A two-dimensional structure of MnAs2F12 was studied in PBEsol, where its ionization potential equals 7.99 eV.

Within HSE06, K2NiF4-type ZrBa2O4 is found to have a theoretical widest gap near the Fermi level of 4.624 eV and a theoretical gap between filled and empty levels of 4.624 eV.

Within HSE06, a (111)-cut slab of In2Ti6N (thickness: approx. 10 Å, indexing: ordered cell) is found to have a theoretical band gap of 0.00 eV.

Within SevenNet-0 (machine-learned potential), AgCo2Ru in P3m1 is found to have a shear modulus (Hill average) of 52.58 GPa, a Young's modulus (Hill average) of 145.8 GPa, an elastic constant C11 of 321.8 GPa, an elastic constant C12 of 220.0 GPa, an elastic constant C13 of 128.3 GPa and an elastic constant C33 of 343.2 GPa.

Within r2SCAN+SOC, Ge substituting for Si in LuAuSi in P-6m2 (1 in 8) (remark: doubtful: it includes the strain energy of another functional's geometry) is found to have a substitution energy of 0.08 eV.

Within HSE06, the (001) surface of TiGeO4 in P21/c (4.9 Å film) is found to have an ionization potential of 8.16 eV.

Ga substituting for Mn in Ag2MnI4 in P-42m (1 in 4) was studied in optPBE-vdW (remark: doubtful: it includes the strain energy of another functional's geometry), where its substitution energy equals 0.66 eV.

A neutral vacancy on the Si sublattice (V_Si) (site 3 of 3) in ordered Si0.5Ge0.125Sn0.375 in Pmm2 (cell size N_atoms = 32) was studied in HSE06, where its density of states within about 0.4 eV of the Fermi level equals 0.208 states/eV per atom.

Au substituting for Cu (11-fold site) in BaCu8P4 in P-1 (1 in 16) was studied in r2SCAN, where its density of states within about 0.4 eV of the Fermi level equals 0.312 states/eV per atom.

The (11-20) surface of NiMg2O3 in P-3m1 (8.9 Å thick layer) was studied in MS-PBEl, where its largest spin moment on one atom equals 1.647 μB.

Within EAM (force field), Al2AgCo in I-4m2 (remark: doubtful: it relaxed to a cell whose proportions differ from the given one's by over 8%) is found to have an elastic constant C44 of 59.65 GPa, a Poisson's ratio (Hill average) of 0.343, a longitudinal speed of sound in a polycrystal of 5.620 km/s, a transverse speed of sound in a polycrystal of 2.747 km/s and an elastic Debye temperature of 369.3 K.

Within HSE06, Ir2La3 in R-3 is found to have a density of states within about 0.4 eV of the Fermi level of 0.638 states/eV per atom.

Within r2SCAN, Bi incorporated on the Sn sublattice (Bi_Sn) (site 2 of 2) in Sn4AuK3 in Pmmn (substitution level 1/16) is found to have a substitution energy of 0.18 eV.

Within HSE06, the (11-20) surface of Ga2Pt4HfY in P-6m2 (8.6 Å thick layer) is found to have a theoretical band gap of 0.00 eV.

Within HSE06, La3Y3P2As4 in C2 is found to have a density of states within about 0.4 eV of the Fermi level of 0.059 states/eV per atom.

Within MACE-MPA-0 (machine-learned potential), the (010) surface of Sr2ZrO4 in Pbam (15.3 Å film) is found to have a surface energy of 1.06 J/m².